DFT results

Ca₂LaNbO₆ (R3); HSE06; theoretical band gap: 5.3 eV
LiAgPbF6 (P312); HSE06 (remark: doubtful); hole effective mass (harmonic mean over directions): 5.323 m_0
In₃Al₂GaSb₆ (P31m), +0.75% biaxial strain in the (0001) plane; LDA; strain energy: 1.195 meV per atom; direction-averaged in-plane stress σ_ip (positive for tension): 0.811 GPa
Be₂Cd₂STe₃ (Pmm2); PBEsol; K_0: 55 GPa